DFT results

Formula  Case  Functional  Remark  Desorption energy of the volatile etch product [eV]
GaF3(01-12) at its sixfold site  reaction GaCl2* + F* → Ga vacancy + GaFCl2(g) at a top Ga atom (originally bonded to 6 F), 2.01 nm² cell  HSE06-D3(BJ)//r2SCAN+rVV10  not checked against measurements; a state may be metastable  3.37
HfF4(100)  reaction HfBr4* → Hf vacancy + HfBr4(g) at a top Hf atom (originally bonded to 6 F), 1.52 nm² cell  r2SCAN+rVV10  not checked against measurements; a state may be metastable  1.97
fluorine-passivated wurtzite ZnO(10-10) with 11.9 fluorine atoms per nm²  reaction Zn(NMe2)2* → Zn vacancy + Zn(NMe2)2(g) at a top Zn atom (originally bonded to 4 F and 1 O), cell area 1.34 nm²  rev-vdW-DF2//r2SCAN+rVV10  not checked against measurements; the last uptake includes an O atom's return to its site; the surface is metastable, as it has a lower form  3.18
chlorinated (-111) facet of m-HfO$_{2}$ carrying 9.2 Cl per square nanometre  reaction Hf(Me2amd)3* + Cl* → Hf vacancy + HfCl(Me2amd)3(g) (Me2amd = N,N'-dimethylacetamidinate) at a top Hf atom (originally bonded to 4 O and 3 Cl), cell area 1.31 nm²  r2SCAN+rVV10  not checked against measurements; includes the strain of a crowded layer; may include a rearrangement of the surface  2.02
beta-ZrF$_{4}$ (-111)  reaction Zr(NH3)* + 4 F* → Zr vacancy + ZrF4(NH3)(g) at a top Zr atom (originally bonded to 6 F), cell area 1.80 nm²  HSE06-D3(BJ)//r2SCAN+rVV10  not checked against measurements; a state may be metastable  2.59
fluorinated α-Al$_{2}$O$_{3}$(0001) with 10.2 F/nm²  reaction AlI3* → Al vacancy + AlI3(g) at a top Al atom (originally bonded to 3 F and 3 O), 1.37 nm² cell of a rebuilt version of the surface  rev-vdW-DF2//r2SCAN+rVV10  not checked against measurements; a state may be metastable; the starting site has a lower form; the surface has many rebuilt forms, and lower ones may exist  2.99
NiCl$_{2}$(10-14)  reaction Ni(dmae)* + Cl* → Ni vacancy + NiCl(dmae)(g) (dmae = 2-dimethylaminoethoxide) at a top Ni atom (originally bonded to 5 Cl), cell area 1.44 nm²  HSE06-D3(BJ)//r2SCAN+rVV10  not checked against measurements  3.59
Ru(0001) with an adatom  reaction Ru(hfac)2* → Ru(hfac)2(g) at the added Ru atom (originally bonded to 3 Ru), 1.57 nm² cell  r2SCAN+rVV10  not checked against measurements  5.70
α-AlF$_{3}$ (01-12) surface with one additional AlF$_{3}$ unit on it  reaction Al(CH3)2* + F* → AlF(CH3)2(g) at the added Al atom (originally bonded to 5 F), cell area 1.92 nm²  HSE06-D3(BJ)//r2SCAN+rVV10  not checked against measurements  2.77
InF$_{3}$(01-12)  reaction InH* + 2 F* → In vacancy + InHF2(g) at a top In atom (originally bonded to 6 F), cell area 1.17 nm²  ωB97M-V//r2SCAN+rVV10  not checked against measurements; a state may be metastable  3.59
SnF$_{4}$(001)  reaction Sn(OCH3)* + 3 F* → Sn vacancy + SnF3(OCH3)(g) at a top Sn atom (originally bonded to 6 F), cell area 1.65 nm²  rev-vdW-DF2//r2SCAN+rVV10  not checked against measurements  3.45
HfOF$_{2}$ in the amorphous phase  reaction Hf(hfac)* + 3 F* → Hf vacancy + HfF3(hfac)(g) at a top Hf atom (originally bonded to 6 F), cell area 1.39 nm²  ωB97M-V//r2SCAN+rVV10  not checked against measurements; a state may be metastable; one site of one small amorphous model  3.27
LaCl3(10-10)  reaction LaI* + 2 Cl* → La vacancy + LaCl2I(g) at a top La atom (originally bonded to 8 Cl), 1.96 nm² cell  ωB97M-V//r2SCAN+rVV10  not checked against measurements  5.52
HfF4(100)  reaction Hf(NMe2)* + 3 F* → Hf vacancy + HfF3(NMe2)(g) at a top Hf atom (originally bonded to 6 F), 1.52 nm² cell  HSE06-D3(BJ)//r2SCAN+rVV10  not checked against measurements  3.64
fluorinated β-Ga$_{2}$O$_{3}$ (010) surface with an F coverage of 11.6 nm⁻²  reaction GaI3* → Ga vacancy + GaI3(g) at a top Ga atom (originally bonded to 3 F and 2 O), cell area 1.37 nm²  rev-vdW-DF2//r2SCAN+rVV10  not checked against measurements; a state may be metastable; the surface is metastable, as it has a lower form  3.05
AlOF in the amorphous phase  reaction Al(PMe3)* + 3 F* → Al vacancy + AlF3(PMe3)(g) at a top Al atom (originally bonded to 4 F and 2 O), 1.39 nm² cell of a rebuilt version of the surface  HSE06-D3(BJ)//r2SCAN+rVV10  not checked against measurements; a state may be metastable; one site of one small amorphous model  4.72
Co(0001) with an adatom  reaction Co(PF3)* → Co(PF3)(g) at the added Co atom (originally bonded to 3 Co), 1.31 nm² cell  rev-vdW-DF2//r2SCAN+rVV10  not checked against measurements; a state may be metastable; another spin state is close in energy  3.64
ZnF$_{2}$(110)  reaction Zn(NH3)2* + 2 F* → Zn vacancy + ZnF2(NH3)2(g) at a top Zn atom (originally bonded to 5 F), cell area 1.65 nm²  HSE06-D3(BJ)//r2SCAN+rVV10  not checked against measurements; a state may be metastable  3.67
MgF$_{2}$(110)  reaction Mg* + 2 F* → Mg vacancy + MgF2(g) at a top Mg atom (originally bonded to 5 F), cell area 1.58 nm²  r2SCAN+rVV10  not checked against measurements  6.21
LaF$_{3}$(0001)  reaction La(OiPr)2* + F* → La vacancy + LaF(OiPr)2(g) at a top La atom (originally bonded to 9 F), cell area 1.33 nm²  r2SCAN+rVV10  not checked against measurements  6.82
bare bixbyite Y2O3(111)  reaction YCl3(TMEDA)* + 3 H* (on O) → Y vacancy holding 3 H + YCl3(TMEDA)(g) (TMEDA = tetramethylethylenediamine) at a top Y atom (originally bonded to 5 O), 1.94 nm² cell  r2SCAN+rVV10  not checked against measurements; a state may be metastable  4.49
ScF3(100) at its fivefold site  reaction ScBr* + 2 F* → Sc vacancy + ScF2Br(g) at a top Sc atom (originally bonded to 5 F), 1.62 nm² cell  r2SCAN+rVV10  not checked against measurements; the vacancy's form may be peculiar to r2SCAN+rVV10  5.51
MgCl$_{2}$(10-14)  reaction Mg(CF3COO)* + Cl* → Mg vacancy + MgCl(CF3COO)(g) at a top Mg atom (originally bonded to 5 Cl), cell area 1.56 nm²  r2SCAN+rVV10  not checked against measurements  3.38
α-PdCl$_{2}$, (110) surface  reaction Pd(NH3)2* + 2 Cl* → Pd vacancy + PdCl2(NH3)2(g) at a top Pd atom (originally bonded to 4 Cl), cell area 1.55 nm²  r2SCAN+rVV10  not checked against measurements  3.25